At the r2SCAN ΔSCF level, the Va<sub>F</sub>–Va<sub>Ca</sub> complex in cubic calcium fluoride CaF<sub>2</sub> (Fm-3m) (charge -1, atom: Ca with 8 F at 2.25 to 2.42 Å, 3.8 Å from the defect) (remark: such values missed their lab check, which had only other elements) shows a core-level Ca 2p binding-energy shift (relative to the perfect crystal) of -0.72 eV, an initial-state part of the Ca 2p shift (relative to the perfect crystal) of -0.71 eV and a final-state (screening) part of the Ca 2p shift (relative to the perfect crystal) of -0.01 eV.